Simulation summary

Crystal  Symmetry  Functional  Remark  Result
MnCr2O4  Fd-3m, #227  Boltzmann equation in r2SCAN+U  without scattering by spins  ratio of κ_ph along the most conductive direction to that along the least conductive (300 K, Boltzmann equation, r²SCAN+U) 1.00; minimum over directions of the lattice thermal conductivity κ_l at room temperature from Boltzmann transport using r2SCAN with a Hubbard U correction 36.01 W/mK; r2SCAN+U direction-averaged lattice thermal conductivity κ_L at room temperature 36.01 W/mK
monoclinic Gd2MoO6  -  Boltzmann equation in r2SCAN+U  without scattering by spins  ratio of κ_ph along the most conductive direction to that along the least conductive (300 K, Boltzmann equation, r²SCAN+U) 1.41; minimum over directions of the lattice thermal conductivity κ_l at room temperature from Boltzmann transport using r2SCAN with a Hubbard U correction 2.33 W/mK; r2SCAN+U direction-averaged lattice thermal conductivity κ_L at room temperature 2.70 W/mK
Mg6HgMnO8  P4/mmm, #123  Boltzmann equation in r2SCAN+U  without scattering by spins  ratio of κ_ph along the most conductive direction to that along the least conductive (300 K, Boltzmann equation, r²SCAN+U) 1.64; minimum over directions of the lattice thermal conductivity κ_l at room temperature from Boltzmann transport using r2SCAN with a Hubbard U correction 2.62 W/mK; r2SCAN+U BTE lattice thermal conductivity κ_lat at room temperature, averaged over x, y and z 3.74 W/mK; average lattice thermal conductivity at room temperature for a grain size of 20 nm (r2SCAN+U) 2.73 W/mK
Ni15Ti4O24  P-3m1  Boltzmann equation in r2SCAN+U  without scattering by spins  ratio of κ_ph along the most conductive direction to that along the least conductive (300 K, Boltzmann equation, r²SCAN+U) 1.07; minimum over directions of the lattice thermal conductivity κ_l at room temperature from Boltzmann transport using r2SCAN with a Hubbard U correction 14.75 W/mK; r2SCAN+U BTE lattice thermal conductivity κ_lat at room temperature, averaged over x, y and z 15.45 W/mK; average lattice thermal conductivity at room temperature for a grain size of 20 nm (r2SCAN+U) 4.09 W/mK
grattarolaite (Fe3O3(PO4))  -  Boltzmann equation in r2SCAN+U  without scattering by spins  ratio of κ_ph along the most conductive direction to that along the least conductive (300 K, Boltzmann equation, r²SCAN+U) 1.09; minimum over directions of the lattice thermal conductivity κ_l at room temperature from Boltzmann transport using r2SCAN with a Hubbard U correction 4.27 W/mK; r2SCAN+U direction-averaged lattice thermal conductivity κ_L at room temperature 4.39 W/mK
MnAs2O6  P-31m, #162  Boltzmann equation in r2SCAN+U  without scattering by spins  ratio of κ_ph along the most conductive direction to that along the least conductive (300 K, Boltzmann equation, r²SCAN+U) 2.76; minimum over directions of the lattice thermal conductivity κ_l at room temperature from Boltzmann transport using r2SCAN with a Hubbard U correction 6.62 W/mK; r2SCAN+U BTE lattice thermal conductivity κ_lat at room temperature, averaged over x, y and z 14.37 W/mK; average lattice thermal conductivity at room temperature for a grain size of 20 nm (r2SCAN+U) 5.93 W/mK
inverse trirutile V2WO6  -  Boltzmann equation in r2SCAN+U  without scattering by spins  ratio of κ_ph along the most conductive direction to that along the least conductive (300 K, Boltzmann equation, r²SCAN+U) 1.41; minimum over directions of the lattice thermal conductivity κ_l at room temperature from Boltzmann transport using r2SCAN with a Hubbard U correction 8.16 W/mK; r2SCAN+U direction-averaged lattice thermal conductivity κ_L at room temperature 10.4 W/mK
MgNi4O8  R-3m, #166  Boltzmann equation in r2SCAN+U  without scattering by spins  ratio of κ_ph along the most conductive direction to that along the least conductive (300 K, Boltzmann equation, r²SCAN+U) 4.59; minimum over directions of the lattice thermal conductivity κ_l at room temperature from Boltzmann transport using r2SCAN with a Hubbard U correction 9.68 W/mK; r2SCAN+U direction-averaged lattice thermal conductivity κ_L at room temperature 32.86 W/mK